Simulation summary

crystal  symmetry  theory  result
Sr2TiO3F2  P4/nmm  HSE06  computed lowest direct bandgap 4.71 eV
K2MgH4  I4/mmm  r2SCAN  average volume per atom 19.6 Å³ per atom